Calculated properties

According to GGA-PBE, the point defect In_Ti (site 1 of 2) in ordered Zr₀.₂₅Ti₀.₇₅O₂ (C222) (1 in 9) (remark: doubtful: it includes the strain energy of another functional's geometry) has a substitution energy of 6.86 eV.